Relaxed structures from a DFT study of W on In's site near the interface of amorphous HfO2 on amorphous In3GaZn2O8

They can include metastable forms and reference structures, such as a clean host or a free molecule. Learned potentials proposed many of the starting structures, and made any amorphous part.

A periodic cell (Ga10Hf40In29O160WZn20, net moment 1 μB), relaxed in r2SCAN:
260
Lattice="11 0 0 0 11 0 0 0 26.6804" pbc="T T T"
O 8.16 1.644 0.069
O 4.326 5.65 0.308
In 1.745 9.159 0.288
O 4.333 0.074 0.601
Ga 0.83 4.054 0.737
O 3.495 8.18 0.693
W 9.716 1.803 0.929
O 10.528 5.378 0.907
Zn 4.908 1.864 1.119
O 0.368 7.764 1.155
O 7.533 9.919 1.28
O 6.984 5.2 1.406
Zn 6.854 7.27 1.435
O 8.794 7.333 1.537
O 0.535 2.398 1.613
In 9.678 9.356 1.754
O 0.806 10.19 1.876
In 4.733 9.498 1.988
O 1.883 4.916 2.072
In 3.67 6.414 2.09
O 9.398 0.492 2.343
In 8.868 5.245 2.299
Ga 0.728 6.406 2.399
Zn 7.27 0.391 2.461
In 1.796 0.934 2.474
O 3.494 2.168 2.531
Zn 5.925 4.046 2.51
O 6.333 2.171 2.562
O 9.204 3.129 2.634
O 5.373 7.585 2.729
O 3.128 10.355 3.19
O 2.139 7.254 3.267
Zn 3.028 3.784 3.488
O 4.595 4.991 3.487
O 5.805 10.589 3.527
O 10.507 5.845 3.674
Zn 4.39 0.884 3.857
Zn 7.807 2.47 3.933
In 1.557 9.118 3.857
O 10.26 9.084 3.852
In 10.952 3.611 4.093
O 0.643 1.467 4.246
O 7.867 5.571 4.19
In 10.015 0.115 4.573
In 5.737 6.554 4.672
In 9.224 7.374 4.693
O 8.032 0.651 4.813
O 7.249 8.036 4.916
O 1.855 3.864 5.008
In 6.649 9.896 5.377
O 3.557 1.428 5.459
O 7.03 3.071 5.619
O 9.713 3.683 5.706
O 3.884 6.898 5.782
Ga 8.024 4.666 5.863
O 1.872 9.056 5.909
In 1.588 1.508 6.232
In 2.624 5.295 6.352
O 6.278 5.447 6.362
O 4.758 9.733 6.407
O 10.801 0.154 6.533
O 9.863 8.057 6.551
Ga 3.438 8.435 6.684
Ga 4.255 0.462 6.882
In 7.654 1.456 6.898
Zn 5.472 3.564 6.891
Zn 0.324 9.241 7.026
O 7.538 10.395 7.199
O 5.597 1.575 7.428
O 8.764 5.422 7.432
O 0.961 5.63 7.491
O 3.798 4.175 7.58
In 10.51 4.076 7.726
O 2.711 0.444 7.847
Ga 9.101 7.171 7.932
O 0.841 2.411 7.98
O 9.054 2.346 8.102
Zn 6.466 6.038 8.164
O 3.014 8.118 8.499
In 10.348 0.634 8.578
O 7.498 7.644 8.741
O 6.362 4.053 8.801
O 0.546 9.792 8.911
Zn 1.364 6.728 9.043
In 7.047 9.771 9.119
O 10.343 7.07 9.29
Zn 5.426 1.344 9.435
Zn 2.107 2.114 9.418
In 2.657 10.015 9.46
In 4.371 4.461 9.614
O 4.915 10.424 9.604
O 9.096 10.059 9.747
O 7.282 1.141 9.753
In 8.012 3.336 9.793
O 10.009 4.287 9.828
O 5.344 6.402 9.768
O 4.004 2.46 9.933
O 2.681 5.669 10.197
Ga 10.518 8.818 10.295
O 10.448 1.268 10.53
In 3.75 7.412 10.618
O 2.298 0.566 10.76
Ga 9.763 5.955 10.806
O 1.253 7.898 10.764
In 6.982 7.112 11.042
O 6.587 9.135 11.15
O 1.649 3.052 11.208
O 7.972 5.298 11.186
In 8.579 0.578 11.286
O 9.133 7.703 11.362
In 10.61 3.091 11.647
O 3.463 9.185 11.59
Ga 5.095 10.159 11.587
O 8.494 2.713 11.801
Zn 0.761 0.408 11.863
In 3.561 1.976 11.977
O 4.053 4.117 12.092
In 2.047 4.895 12.082
O 10.828 9.713 12.091
O 10.861 5.289 12.184
O 5.419 0.916 12.254
O 5.256 6.85 12.47
In 1.379 8.364 12.801
Zn 8.08 4.273 12.916
In 9.136 8.81 13.143
O 8.064 10.694 13.053
O 10.796 1.515 13.165
Ga 4.99 5.187 13.218
O 2.267 6.508 13.449
O 2.598 1.006 13.584
O 5.178 9.868 13.664
O 6.402 4.174 13.767
O 1.213 3.92 13.94
O 10.695 7.587 13.944
O 7.675 7.686 14.035
Zn 5.815 8.046 13.956
Hf 6.358 0.421 14.205
O 9.258 4.654 14.398
Hf 0.075 5.667 14.382
Zn 3.372 10.385 14.358
Zn 9.776 0.719 14.693
Hf 1.173 2.061 14.682
O 2.25 8.79 14.723
O 4.33 5.327 14.976
O 5.213 1.953 15.067
O 8.076 0.429 15.406
Hf 3.123 6.973 15.382
O 0.47 10.945 15.389
Zn 8.307 6.728 15.532
O 10.42 2.423 15.674
Hf 5.826 3.922 15.726
O 4.889 7.991 15.675
O 1.53 5.846 15.943
O 2.467 2.402 16.217
O 5.837 10.767 16.16
O 7.498 2.826 16.343
O 10.033 5.995 16.259
O 3.107 10.749 16.314
Hf 9.269 3.9 16.381
O 6.959 5.469 16.36
Hf 1.36 9.747 16.653
Hf 4.342 1.236 16.818
O 7.655 7.963 17.035
Hf 5.821 8.946 17.187
Hf 7.796 0.94 17.311
O 4.677 3.428 17.324
O 2.517 7.837 17.329
O 10.811 8.311 17.39
O 0.128 4.108 17.592
Hf 0.639 6.44 17.678
O 9.489 10.682 17.666
Hf 2.007 3.325 17.901
O 9.238 2.072 18.246
O 8.628 4.654 18.183
O 5.936 1.282 18.281
Hf 7.072 6.018 18.329
Hf 9.042 8.809 18.338
O 5.312 7.382 18.408
O 4.516 9.898 18.541
O 7.24 10.046 18.532
O 1.294 10.668 18.483
O 3.36 1.897 18.667
O 2.192 5.167 18.74
O 0.887 2.136 19.128
Hf 10.486 0.554 19.224
Hf 3.598 8.148 19.32
Hf 5.234 2.992 19.396
Hf 10.041 3.671 19.395
O 5.995 4.807 19.363
O 10.68 5.875 19.496
O 8.338 7.178 19.473
O 1.482 7.712 19.747
O 10.008 9.454 20.037
Hf 2.502 0.66 20.07
Hf 5.944 10.718 20.051
O 6.818 2.353 20.459
Hf 1.538 5.765 20.63
O 3.64 6.587 20.63
O 4.506 1.014 20.72
O 9.787 1.934 20.682
O 8.691 4.493 20.684
O 2.742 9.694 20.731
O 5.15 9.056 20.919
O 0.634 0.171 21.004
O 0.453 4.002 21.028
O 4.273 3.64 21.098
Hf 9.324 6.334 21.1
Hf 0.74 9.06 21.196
O 7.38 10.652 21.433
O 2.283 1.889 21.733
Hf 7.533 3.397 21.917
O 0.129 6.973 21.891
Hf 0.267 2.14 22.053
Hf 4.426 5.452 22.14
O 8.091 7.618 22.073
O 6.443 5.099 22.358
O 2.303 5.583 22.504
Hf 4.13 2.119 22.616
Hf 3.984 9.079 22.577
Hf 8.285 9.514 22.678
O 2.023 8.532 22.83
O 10.297 9.399 22.888
O 8.912 5.367 22.999
O 4.256 0.015 23.134
O 6.212 2.222 23.192
O 8.95 2.534 23.204
O 4.878 7.268 23.194
O 4.102 4.01 23.584
O 0.382 0.776 23.688
Hf 7.265 6.51 23.725
O 0.464 3.284 23.78
Hf 1.376 6.815 23.795
O 7.218 8.593 24.183
O 8.613 10.867 24.392
Hf 9.72 4.215 24.459
Hf 7.513 1.715 24.614
O 3.18 1.858 24.589
Hf 10.689 10.192 24.745
O 3.966 9.108 24.778
O 10.983 5.822 24.892
O 5.798 5.76 25.002
O 2.853 6.252 25.005
Hf 4.002 0.062 25.228
Hf 1.109 1.919 25.211
O 7.885 3.637 25.151
O 0.599 8.336 25.229
O 6.166 0.241 25.315
O 8.454 6.298 25.398
Hf 3.841 4.242 25.545
Hf 4.531 7.298 25.565
O 1.912 10.826 25.645
Hf 7.343 9.693 25.943
O 10.475 3.132 26.149
O 2.103 3.526 26.219
O 9.385 9.1 26.166
O 10.651 0.668 26.312
Zn 6.701 4.579 26.308
Hf 10.074 7.058 26.296
O 5.255 3.085 26.362
O 6.085 8.23 26.581

A periodic cell (Ga10Hf40In29O160WZn20, net moment 1 μB), relaxed in r2SCAN:
260
Lattice="11 0 0 0 11 0 0 0 26.6804" pbc="T T T"
In 1.744 9.197 0.232
O 4.29 5.711 0.295
O 4.998 0.049 0.566
O 3.465 8.191 0.705
W 9.593 1.794 0.751
Ga 0.827 4.052 0.811
O 10.54 5.379 0.9
O 0.391 7.737 1.093
Zn 5.077 1.913 1.208
O 6.95 5.26 1.377
Zn 6.848 7.251 1.394
O 7.644 9.877 1.431
O 0.462 2.33 1.487
O 8.802 7.33 1.463
O 8.838 3.176 1.572
In 9.701 9.344 1.763
O 0.732 10.118 1.845
In 4.804 9.439 1.917
In 1.839 0.884 2.077
O 1.898 4.947 2.102
In 3.64 6.399 2.119
O 9.524 0.638 2.17
In 8.867 5.25 2.296
Ga 0.684 6.424 2.414
O 3.509 2.126 2.462
Zn 7.23 0.323 2.604
O 6.412 2.185 2.727
Zn 6.119 4.128 2.732
O 5.369 7.537 2.742
O 3.11 10.347 2.944
O 2.088 7.28 3.286
Zn 3.018 3.703 3.488
O 4.533 4.951 3.51
O 5.703 10.481 3.57
O 10.329 6.126 3.672
Zn 4.282 0.786 3.808
In 1.563 9.201 3.775
In 0.032 3.507 3.919
O 10.294 9.267 3.882
O 7.527 5.079 3.996
O 0.839 1.263 4.117
Zn 7.693 2.336 4.224
In 10.047 0.305 4.58
O 8.009 0.381 4.56
In 5.736 6.476 4.651
In 9.351 7.585 4.768
O 7.322 7.917 4.876
O 9.315 3.125 5.064
O 1.897 3.687 5.12
In 6.66 9.803 5.346
O 3.652 1.344 5.479
Ga 7.968 4.496 5.769
O 3.901 6.84 5.792
O 1.903 9.092 5.831
O 6.915 2.907 5.937
In 1.672 1.559 6.141
In 2.664 5.229 6.34
O 6.364 5.443 6.359
O 4.79 9.636 6.441
O 10.86 0.23 6.512
O 9.904 8.172 6.643
Ga 3.417 8.388 6.649
Ga 4.252 0.35 6.921
Zn 5.404 3.472 7.006
O 9.107 5.359 6.996
Zn 0.403 9.332 7.006
O 7.506 10.348 7.186
In 7.545 1.406 7.312
O 1.022 5.628 7.489
O 5.473 1.489 7.615
O 3.813 4.207 7.673
O 2.681 0.392 7.849
In 10.635 4.083 7.844
Ga 9.178 7.039 7.855
O 0.925 2.421 7.958
O 9.156 2.444 8.078
Zn 6.352 6.046 8.142
In 10.447 0.704 8.547
O 2.978 8.099 8.471
O 7.573 7.489 8.671
O 6.384 4.098 8.844
O 0.531 9.818 8.913
Zn 1.402 6.751 9.033
In 7.054 9.568 9.076
O 10.363 7.019 9.268
Zn 2.175 2.085 9.405
In 2.644 9.979 9.474
Zn 5.407 1.242 9.591
O 4.946 10.324 9.626
O 7.327 1.266 9.655
In 4.395 4.459 9.706
O 9.053 10.057 9.714
In 8.034 3.398 9.844
O 5.349 6.435 9.796
O 10.02 4.317 9.857
O 4.028 2.453 9.988
O 2.683 5.672 10.229
Ga 10.495 8.824 10.259
O 10.444 1.275 10.518
In 3.741 7.408 10.66
O 1.25 7.931 10.744
O 2.307 0.549 10.761
Ga 9.789 5.979 10.834
In 6.976 7.055 11.129
In 8.564 0.565 11.225
O 1.648 3.045 11.203
O 8.002 5.279 11.233
O 6.617 9.08 11.153
O 9.139 7.71 11.334
O 3.458 9.178 11.631
Ga 5.117 10.104 11.611
In 10.619 3.079 11.688
Zn 0.754 0.4 11.844
O 8.502 2.691 11.822
In 3.552 1.962 12.006
O 4.056 4.115 12.106
In 2.042 4.882 12.101
O 10.806 9.717 12.065
O 5.441 0.899 12.199
O 10.867 5.29 12.201
O 5.226 6.848 12.496
In 1.361 8.373 12.796
Zn 8.089 4.238 12.956
O 8.052 10.707 13.017
In 9.122 8.825 13.122
O 10.814 1.499 13.167
Ga 4.973 5.186 13.247
O 2.241 6.509 13.459
O 2.613 1 13.602
O 5.199 9.873 13.662
O 6.397 4.185 13.774
O 1.205 3.912 13.945
O 10.676 7.596 13.933
O 7.671 7.64 13.971
Zn 5.82 8.045 13.983
Hf 6.366 0.444 14.199
O 9.272 4.649 14.41
Hf 0.081 5.68 14.393
Zn 3.384 10.372 14.365
Zn 9.782 0.72 14.695
Hf 1.176 2.05 14.699
O 2.243 8.794 14.717
O 4.318 5.336 14.994
O 5.213 1.97 15.054
O 8.072 0.448 15.385
Hf 3.111 6.988 15.393
O 0.478 10.953 15.386
Zn 8.306 6.739 15.516
O 10.424 2.42 15.681
Hf 5.829 3.938 15.74
O 4.878 8.007 15.678
O 1.528 5.849 15.954
O 2.476 2.416 16.214
O 5.838 10.79 16.152
O 7.499 2.843 16.336
O 10.03 6.014 16.256
O 3.114 10.758 16.312
Hf 9.279 3.908 16.392
O 6.95 5.496 16.355
Hf 1.365 9.757 16.662
Hf 4.338 1.257 16.814
O 7.646 7.993 16.998
Hf 5.811 8.97 17.189
Hf 7.786 0.963 17.305
O 4.671 3.45 17.322
O 2.511 7.854 17.321
O 10.81 8.333 17.372
O 0.124 4.127 17.591
O 9.478 10.718 17.637
Hf 0.636 6.462 17.689
Hf 2.007 3.351 17.895
O 9.225 2.1 18.242
O 8.625 4.679 18.176
O 5.926 1.306 18.279
Hf 7.076 6.045 18.322
Hf 9.035 8.844 18.303
O 5.315 7.415 18.42
O 4.502 9.92 18.538
O 7.226 10.068 18.517
O 1.291 10.69 18.476
O 3.357 1.922 18.66
O 2.188 5.186 18.745
O 0.888 2.156 19.107
Hf 10.478 0.583 19.214
O 5.99 4.84 19.344
Hf 3.597 8.171 19.347
Hf 5.22 3.029 19.406
Hf 10.04 3.693 19.402
O 10.675 5.887 19.498
O 8.345 7.221 19.455
O 1.474 7.728 19.729
O 10.009 9.501 19.978
Hf 5.905 10.742 20.033
Hf 2.49 0.695 20.066
O 6.825 2.427 20.432
Hf 1.524 5.783 20.637
O 3.621 6.611 20.648
O 4.5 1.058 20.717
O 9.809 1.958 20.674
O 8.686 4.538 20.666
O 2.72 9.726 20.719
O 5.105 9.088 20.938
O 0.626 0.2 20.999
O 0.456 4.008 21.034
O 4.278 3.707 21.117
Hf 9.297 6.372 21.104
Hf 0.71 9.088 21.162
O 7.333 10.692 21.406
O 2.277 1.944 21.704
Hf 7.487 3.492 21.9
O 0.106 6.995 21.87
Hf 0.281 2.162 22.069
O 8.005 7.608 22.068
Hf 4.397 5.513 22.192
O 6.408 5.188 22.377
O 2.266 5.621 22.522
Hf 4.11 2.17 22.631
Hf 3.919 9.161 22.599
Hf 8.181 9.508 22.648
O 1.97 8.584 22.81
O 10.205 9.388 22.767
O 8.876 5.374 22.998
O 4.192 0.071 23.145
O 6.182 2.315 23.138
O 8.925 2.592 23.148
O 4.798 7.367 23.257
O 4.072 4.069 23.615
O 0.601 0.675 23.729
O 0.424 3.254 23.798
Hf 7.262 6.553 23.783
Hf 1.358 6.869 23.797
O 8.615 10.887 24.221
O 7.243 8.619 24.273
Hf 7.527 1.703 24.493
Hf 9.693 4.239 24.469
O 3.195 1.895 24.58
Hf 10.528 10.208 24.628
O 10.954 5.886 24.868
O 3.813 9.222 24.869
O 6.17 0.226 25
O 5.789 5.822 25.03
O 2.823 6.337 25.014
O 7.907 3.54 25.241
O 0.602 8.483 25.204
Hf 4.12 0.162 25.294
Hf 1.152 1.895 25.278
O 8.457 6.195 25.416
Hf 3.822 4.28 25.585
Hf 4.498 7.368 25.585
O 10.436 3.053 26.093
O 9.307 9.114 26.126
Hf 7.311 9.861 26.056
O 10.715 0.577 26.173
O 2.058 3.591 26.22
Zn 6.697 4.561 26.32
Hf 10.035 7.094 26.306
O 2.304 0.266 26.405
O 5.22 3.094 26.377
O 8.141 1.089 26.514
O 6.042 8.362 26.651

A periodic cell (Ga10Hf40In29O160WZn20, charge +2, net moment 1 μB), relaxed in r2SCAN:
260
Lattice="11 0 0 0 11 0 0 0 26.6804" pbc="T T T"
O 5.986 8.342 0.026
In 1.714 9.172 0.24
O 4.159 5.624 0.381
O 5.073 10.972 0.534
Ga 0.738 4.073 0.729
O 3.391 8.112 0.715
W 9.562 1.802 0.762
O 10.459 5.415 0.881
O 0.283 7.78 1.125
Zn 5.142 1.841 1.218
O 6.886 5.219 1.393
Zn 6.787 7.194 1.389
O 8.728 7.335 1.502
O 7.623 9.92 1.456
O 8.882 3.219 1.6
O 0.456 2.424 1.679
In 9.657 9.366 1.759
O 0.704 10.165 1.811
In 1.929 0.878 1.95
In 4.811 9.328 1.859
O 9.498 0.664 2.19
In 3.514 6.215 2.231
O 1.585 4.811 2.291
In 8.795 5.28 2.285
Ga 0.568 6.438 2.402
O 3.62 2.01 2.511
Zn 7.215 0.333 2.688
O 6.466 2.193 2.729
Zn 6.062 4.105 2.726
O 5.273 7.406 2.728
O 3.119 10.238 2.833
O 1.99 7.258 3.268
O 5.736 10.339 3.541
O 4.516 4.834 3.649
In 0.491 3.353 3.704
O 10.281 5.992 3.683
In 1.488 9.234 3.683
Zn 4.239 0.499 3.833
O 10.237 9.322 3.864
O 7.549 4.992 4.025
O 1.074 1.143 4.082
Zn 7.828 2.523 4.123
Zn 3.577 3.17 4.1
In 10.063 0.507 4.492
O 9.719 2.714 4.5
In 5.661 6.528 4.637
O 7.967 0.479 4.698
In 9.398 7.581 4.736
O 7.35 7.861 4.826
O 1.968 3.632 5.17
In 6.732 9.76 5.33
O 3.755 1.475 5.395
O 3.815 6.92 5.674
O 1.882 9.266 5.713
O 7.146 3.038 5.928
Ga 7.83 4.752 5.867
In 1.695 1.436 6.17
In 2.687 5.278 6.334
O 4.786 9.706 6.295
O 6.263 5.592 6.408
O 10.82 0.266 6.466
Ga 3.365 8.495 6.521
O 9.943 8.155 6.614
Ga 4.351 0.414 6.875
O 9.156 5.383 6.958
Zn 0.403 9.369 6.954
In 7.692 1.349 7.105
Zn 5.526 3.496 7.067
O 7.526 10.295 7.182
O 5.621 1.53 7.501
O 1.054 5.629 7.491
O 3.883 4.253 7.623
O 2.779 0.376 7.779
In 10.706 4.074 7.838
Ga 9.225 7.059 7.865
O 0.977 2.391 7.955
O 9.21 2.451 7.982
Zn 6.268 6.158 8.221
O 2.9 8.149 8.275
In 10.474 0.71 8.538
O 7.61 7.499 8.682
O 6.404 4.179 8.832
O 0.561 9.854 8.857
Zn 1.507 6.821 9.008
In 7.095 9.6 9.089
O 10.427 7.033 9.262
Zn 2.226 2.047 9.387
Zn 5.488 1.29 9.51
In 2.706 9.88 9.482
O 7.4 1.28 9.598
O 5.041 10.374 9.572
In 4.371 4.507 9.692
O 9.096 10.074 9.699
In 8.056 3.394 9.777
O 10.032 4.32 9.816
O 4.084 2.471 9.93
O 5.295 6.502 9.885
Ga 10.54 8.859 10.231
O 2.669 5.701 10.251
O 10.473 1.283 10.501
O 2.358 0.523 10.699
O 1.325 8.059 10.706
Ga 9.811 5.986 10.808
In 7.022 7.077 11.103
In 3.747 7.26 11.143
In 8.589 0.585 11.216
O 1.681 3.018 11.191
O 8.03 5.292 11.207
O 6.692 9.112 11.166
O 9.184 7.723 11.317
In 10.631 3.08 11.648
O 3.552 9.23 11.576
Ga 5.189 10.142 11.569
Zn 0.814 0.428 11.825
O 8.516 2.709 11.77
In 3.6 1.955 11.961
O 4.088 4.134 12.075
In 2.045 4.842 12.125
O 10.82 9.755 12.061
O 5.487 0.923 12.183
O 10.881 5.281 12.18
O 5.385 6.826 12.575
In 1.333 8.397 12.792
Zn 8.051 4.22 12.916
O 8.096 10.751 13.023
O 10.836 1.524 13.14
In 9.142 8.85 13.099
O 2.595 6.648 13.184
Ga 4.99 5.159 13.279
O 2.616 1.012 13.554
O 5.227 9.898 13.661
O 6.393 4.131 13.798
O 10.706 7.546 13.87
O 1.221 3.957 13.95
O 7.733 7.703 14.026
Zn 5.888 8.098 14.027
Hf 6.378 0.469 14.212
Zn 3.392 10.39 14.335
O 9.208 4.612 14.405
Hf 10.972 5.63 14.381
Zn 9.78 0.74 14.661
Hf 1.183 2.054 14.688
O 2.238 8.806 14.68
O 4.301 5.331 15.002
O 5.189 1.961 15.072
O 8.081 0.47 15.39
Hf 3.138 7.032 15.357
O 0.485 10.974 15.373
O 10.433 2.449 15.648
Zn 8.273 6.751 15.564
O 4.891 8.026 15.686
Hf 5.805 3.933 15.767
O 1.483 5.952 15.827
O 2.464 2.404 16.218
O 9.989 5.992 16.247
O 5.862 10.8 16.174
O 3.118 10.74 16.29
O 7.467 2.838 16.362
Hf 9.249 3.884 16.411
O 6.917 5.5 16.375
Hf 1.359 9.767 16.661
Hf 4.329 1.237 16.83
O 7.631 7.992 17.037
Hf 5.806 8.983 17.221
Hf 7.772 0.953 17.312
O 4.638 3.451 17.343
O 2.503 7.861 17.297
O 10.796 8.327 17.365
O 0.133 4.148 17.573
Hf 0.632 6.455 17.642
O 9.464 10.716 17.651
Hf 2.014 3.348 17.899
O 9.239 2.122 18.206
O 8.613 4.689 18.188
O 5.915 1.305 18.295
Hf 7.052 6.051 18.345
Hf 9.035 8.842 18.325
O 5.295 7.422 18.436
O 7.219 10.07 18.548
O 1.284 10.701 18.472
O 4.486 9.939 18.552
O 3.346 1.908 18.67
O 2.172 5.211 18.719
O 0.882 2.173 19.114
Hf 10.474 0.599 19.206
Hf 5.206 3.024 19.412
Hf 10.036 3.718 19.396
O 5.984 4.835 19.374
Hf 3.583 8.185 19.359
O 10.663 5.911 19.49
O 8.315 7.231 19.487
O 1.468 7.756 19.74
O 10.007 9.504 19.994
Hf 2.479 0.696 20.081
Hf 5.899 10.753 20.055
O 6.814 2.417 20.438
Hf 1.503 5.808 20.619
O 4.486 1.065 20.738
O 9.79 1.975 20.658
O 8.69 4.554 20.687
O 3.599 6.62 20.655
O 2.704 9.737 20.746
O 0.605 0.217 21.005
O 0.444 4.019 21.037
O 5.086 9.093 20.951
O 4.257 3.705 21.12
Hf 9.268 6.397 21.12
Hf 0.696 9.1 21.179
O 7.304 10.704 21.453
O 2.256 1.948 21.723
Hf 7.462 3.51 21.887
O 0.08 7.016 21.875
Hf 0.257 2.179 22.05
O 7.971 7.624 22.111
Hf 4.358 5.506 22.19
O 6.369 5.19 22.398
O 2.231 5.632 22.518
Hf 4.093 2.174 22.627
Hf 3.914 9.144 22.617
Hf 8.145 9.521 22.696
O 1.961 8.579 22.835
O 10.176 9.401 22.814
O 8.823 5.396 23.032
O 6.165 2.341 23.147
O 8.903 2.615 23.142
O 4.163 0.06 23.163
O 4.817 7.344 23.283
O 4.031 4.065 23.616
O 0.578 0.675 23.751
O 0.4 3.26 23.81
Hf 7.164 6.578 23.796
Hf 1.319 6.87 23.792
O 7.181 8.65 24.314
O 8.598 10.923 24.26
Hf 7.503 1.724 24.484
Hf 9.667 4.253 24.451
O 3.19 1.906 24.6
Hf 10.494 10.226 24.653
O 10.894 5.907 24.88
O 3.807 9.204 24.901
O 6.155 0.252 24.985
O 2.771 6.326 25.022
O 5.707 5.78 25.105
Hf 1.16 1.92 25.246
O 0.555 8.498 25.226
Hf 4.119 0.151 25.289
O 7.942 3.531 25.285
O 8.361 6.244 25.442
Hf 3.844 4.217 25.599
Hf 4.407 7.328 25.644
Hf 7.227 9.879 26.099
O 10.724 0.645 26.24
O 10.482 3.084 26.154
O 9.252 9.149 26.154
O 2.069 3.57 26.273
Zn 6.696 4.535 26.32
Hf 9.954 7.117 26.297
O 2.32 0.281 26.445
O 5.248 3.031 26.375
O 8.113 1.14 26.556
